PBE0-D3(BJ) on r²SCAN+rVV10 geometries run on organosilicate glass (SiCOH) with CH3/Si = 1 (Si22C22O33H66 model), reaction Si-CH3 + H2S → Si-SH + CH4 of one molecule with one Si-CH3 bond, scissile bond of 1.84 Å chosen to give a low-energy transition structure, attacked Si center bearing 3 O and 1 C, departing C bearing 3 H and 1 Si, angled 111°, 111° and 112° from that bond (remark: the same calculation in r2SCAN+rVV10 missed its lab check on reaction energies; the glass is a bond-switching model) finished: reaction energy E_rxn (w.r.t. the isolated molecule and bare glass, by-product outgassed, negative if downhill) = -0.68 eV
r²SCAN+rVV10//rev-vdW-DF2 run on reaction H2O* → OH* + H* on Si-terminated IrSi(011) (axes b < a < c) precovered with 5.1 OH per nm², 1.57 nm² of surface per periodic cell (remark: the same calculation in rev-vdW-DF2 missed its lab check on clean surfaces' barriers) finished: forward activation barrier from the adsorbed reactant = 1.04 eV, transition-state energy referenced to the vapor-phase reactant = 0.25 eV
DD-PBE0 on HSE06 geometries run on 4H-SiC in P63mc, C on Si's site next to S on C's site, 4H polytype, charge +1, spin 1/2, on the hexagonal site of C and the quasi-cubic site of Si, about Cs symmetry, nucleus: Si with 4 C at 1.87 to 1.90 Å, 2.63 Å from the atom with the most spin finished: integrated spin magnetization in the atom's Voronoi volume = 0.030 electrons
r2SCAN run on a-InGaZnO (In:Ga:Zn = 2:1:2), O atom (bonded to 2 In and 1 Ga; 3.39 Å from the defect) at interstitial H (charge -1; as a hydroxyl; nearest metals In at 2.6 Å, In at 2.6 Å, Zn at 2.8 Å, In at 2.9 Å and Zn at 3.1 Å) (remark: such values missed their lab check; a learned potential made the glass; it may ionize in a larger cell; metals trap two of the electrons, and in HSE06 such forms are almost never as stable as charge +1) finished: C_Q (e²qQ/h) of ¹⁷O = 4.34 MHz, quadrupolar asymmetry parameter η_Q = 0.42
r²SCAN+rVV10 run on hydroxylated β-Ga2O3(010) surface (5.8 terminal OH nm⁻², 5.8 bridging OH nm⁻²), reaction OH* + H2S → SH* + H2O (surface group's replacement), cell cross-section 1.37 nm² parallel to the surface (remark: not checked against measurements) finished: reactant adsorption energy (negative if bound) = -0.62 eV, reaction energy from separated reactants to separated products = -0.15 eV, E_rxn with the gaseous product still adsorbed, relative to the separated reactants = -0.69 eV, energy needed to release the adsorbed product into the gas phase = 0.54 eV
r²SCAN with half a core hole run on a-InGaO (In:Ga = 1:2), O atom (of a hydroxyl; neighbours Ga at 1.90 Å (which has 4 O), Ga at 1.94 Å (4 O); H at 0.979 Å; 0.98 Å from the defect) at interstitial H (charge +1; as a hydroxyl; nearest metals Ga at 2.4 Å, Ga at 2.4 Å, Ga at 3.0 Å, Ga at 3.1 Å and In at 3.4 Å) (remark: such values missed their lab check; a learned potential made the glass) finished: O K-edge XAS onset shift vs. the same atom in the defect-free structure = 2.83 eV, shift of the intensity-weighted mean energy of the O K-edge absorption vs. the same atom with the defect absent = 1.36 eV
r2SCAN run on amorphous form of In2O3, O atom (neighbours In at 2.10 Å (which has 5 O), In at 2.15 Å (6 O), In at 2.23 Å (6 O); 1.64 Å from the defect) at an O vacancy holding one H (charge +1; as H on metal; the missing O was bonded to 4 In; nearest metals In at 2.3 Å, In at 2.4 Å, In at 2.5 Å, In at 2.5 Å and In at 3.0 Å) (remark: not checked against measurements; a learned potential made the glass; without the cell's charged background, about 0.2 eV higher per unit of positive charge; with the core hole its sign may differ) finished: initial-state ΔBE(O 1s) vs. the O mean in the defect-free film = -0.02 eV, initial-state O 1s core-level shift (CLS) from the same atom's binding energy in the pristine structure = 0.36 eV
RPBE at r²SCAN's lattice run on ZnO, Al incorporated on the Zn sublattice next to Li incorporated on the Zn sublattice (AlZn–LiZn), Cs geometry, charge q = 0 finished: average distance between the defect Al atom and 4 neighboring O atoms = 1.791 angstrom, average distance between the defect Li atom and 3 neighboring O atoms = 1.916 angstrom
DD-PBE0 on HSE06 geometries run on HfZrO4 in Pc, Ti incorporated on the Hf sublattice next to an interstitial H atom (Ti_Hf–H_i), polar o-phase, (001) planes stacked Hf/Zr/Hf/Zr, q = -2, spin state S = 1/2, local symmetry ~C1 finished: summed spin population Σρ(H) = 0.01 electrons, summed spin population Σρ(Hf) = 0.00 electrons, summed spin population Σρ(O) = 0.06 electrons, summed spin population Σρ(Ti) = 0.91 electrons, summed spin population Σρ(Zr) = 0.02 electrons
r2SCAN run on an extra K atom in amorphous Cu50Ta50, relaxed from the largest voids, mean over sites (remark: not checked against measurements; a learned potential made the glass) finished: heat of solution relative to bulk K = 4.28 eV, transition-state solution energy for the easiest hop, relative to bulk potassium = 5.72 eV
HSE06 run on wurtzite GaN in P63mc, Mn on Ga's site next to Sn on Ga's site, charge +1, spin 2, about C1 symmetry, nucleus: N with 2 Ga at 1.94 to 1.95 Å, 1 Sn at 2.02 Å and 1 Mn at 2.06 Å, 2.06 Å from the atom with the most spin finished: smallest-magnitude principal value of the ¹⁴N hyperfine tensor = 4.11 MHz, ¹⁴N A-tensor eigenvalue of intermediate magnitude = 4.79 MHz, ¹⁴N HFC tensor principal value of greatest magnitude = 6.82 MHz, core-polarization correction to the ¹⁴N Fermi-contact hyperfine coupling = -0.61 MHz
DD-r²SCAN run on monoclinic HfO2, O vacancy next to an O vacancy (VO–VO), O sites: CN = 4 to Hf, d_avg = 2.20 Å, and CN = 4 to Hf, d_avg = 2.20 Å, M = 0 μB (q = -2), 1 μB (q = -3) (remark: the spin is unsure; a lower electronic state was found; such values missed their lab check) finished: vertical absorption energy for exciting an electron from the defect at charge -3 to the conduction band = 1.05 eV